| crystal | case | theory | remark | result |
|---|---|---|---|---|
| BC adsorbate on the Al/Ni-terminated NiAl(110) facet | - | RPBE//rev-vdW-DF2 | the same calculation in rev-vdW-DF2 missed its lab check | ΔEf (vs. BH3(g), CH4(g), H2(g)) 2.22 eV |
| Si2* on Si-terminated C54-TiSi2(111) | - | r²SCAN+rVV10//rev-vdW-DF2 | the same calculation in rev-vdW-DF2 missed its lab check | E_f (vs. SiH4(g), H2(g)) -0.13 eV |
| a-In-Ga-Zn-O (In:Ga:Zn = 1:1:4) containing an F_i defect | at a site where it rests at charge -1 as a fluoride ion, with F bonded to Zn at 2.04 Å, Zn at 2.26 Å, Zn at 2.43 Å, In at 2.50 Å, Fermi level at the conduction band minimum, against ½F2 | DD-PBE0 | a learned potential made the glass; not checked against measurements; one site in one model | defect formation energy E^f[X^q] for q = -1 -3.74 eV |
| SiH2 on the Mo/Si-terminated (110) surface of tetragonal MoSi2 | - | r²SCAN+rVV10//rev-vdW-DF2 | the same calculation in rev-vdW-DF2 missed its lab check | E_f (vs. SiH4(g), H2(g)) -1.15 eV |
| N on O's site in amorphous In-Zn oxide (In:Zn = 1:2) | at an O site originally bonded to Zn at 1.96 Å, In at 2.22 Å, In at 2.23 Å, In at 2.26 Å, Fermi level at the conduction band minimum, against ½N2 and ½O2 | HISS | a learned potential made the glass; not checked against measurements, and a related check on crystals missed; one site in one model | defect formation energy E^f[X^q] for q = +1 6.40 eV; defect formation energy E^f[X^q] for q = -1 3.78 eV |
| N(CH3)2 adsorbed on Al/Ir-terminated IrAl(110) | - | rev-vdW-DF2 | this method missed its lab check | ΔEf (vs. CH4(g), NH3(g), H2(g)) 1.36 eV |
| Cl_O in amorphous In-Ga-Zn-O (In:Ga:Zn = 2:3:1) | at an O site originally bonded to Ga at 1.86 Å, Zn at 2.05 Å, In at 2.10 Å, In at 2.30 Å, Fermi level at the conduction band minimum, against ½Cl2 and ½O2 | HISS | a learned potential made the glass; not checked against measurements; one site in one model; the ion has left its site, so it's more like an interstitial near a neutral vacancy | defect formation energy E^f[X^q] for q = -1 3.43 eV |
| an interstitial O2 molecule in amorphous In-Ga-Zn oxide (In:Ga:Zn = 2:1:1) | at a site beside a void where it rests at charge 0 as a triplet O2 molecule, with O bonded to no metal, and O bonded to Zn at 2.49 Å, Fermi level at the conduction band minimum, against O2 gas | r2SCAN | a learned potential made the glass; not checked against measurements, and a related check on crystals missed; without dispersion; one site in one model | defect formation energy E^f[X^q] for q = 0 0.80 eV; defect formation energy E^f[X^q] for q = -1 0.44 eV; defect formation energy E^f[X^q] for q = -2 0.41 eV |